crystal & space group & system & method & remark & result \\
\hline
Ga7AlTe2Se6 & P3m1 & +2% uniaxial strain along [1-100] & PET-MAD-S 1.6+D3(BJ) (machine-learned potential) & - & total energy per atom referenced to zero strain 2.623 meV per atom; uniaxial stress (tension positive) 1.620 GPa \\
In4PSb3 & I-42m & - & CAM-B3LYP & - & calculated energy gap 2.40 eV \\
Na3TaSe4 & I-42m & - & PBEsol & - & elastic constant C33 23.86 GPa; elastic constant C44 3.50 GPa; ν_VRH 0.413; longitudinal wave velocity of the polycrystalline aggregate 2.613 km/s; transverse sound velocity v_t of the polycrystalline aggregate 1.004 km/s; θ_D from the mean sound velocity 106.9 K \\
MnFe2PdNi2 & Pmmm & at 3 GPa & PBEsol & - & volume per atom 11.5 Å³/atom \\
Sc4AgNi2Mg & R-3m & - & HISS & - & calculated energy gap 0.00 eV \\
PtPdSi2 & Fm-3m & - & PBEsol & - & volume per atom 13.9 Å³/atom \\
AuZn5 & F-43m & - & OFR2 & - & volume per atom 14.5 Å³/atom \\
MgZrPd2 & P4/mmm & - & LAK & - & volume per atom 18.5 Å³/atom \\
InCr5S8 & C2/m & - & PBEsol & - & maximum local spin moment 2.836 μB \\
Cu2InBS4 & I-4 & - & r2SCAN & doubtful & hole effective mass m_h* harmonically averaged over directions 1.038 m0 \\
Ca2CrO3Br & P4/nmm & - & HSE06+D3(BJ) & not the ground state & hole effective mass m_h* harmonically averaged over directions 3.563 m0; maximum local spin moment 2.451 μB \\
RbYIn2I6 & R3 & - & vdW-DF-cx & doubtful: it includes the strain energy of another functional's geometry & ΔH_f -1.39 eV atom⁻¹ \\